Calculated properties

Within r²SCAN+rVV10, CoB(210) (Pnma) on Sn(100) (I4₁/amd) is found to have a W_sep of 1.94 J/m², a shortest film–substrate distance of 2.40 angstrom and a work function difference (CoB minus Sn) of 1.36 eV.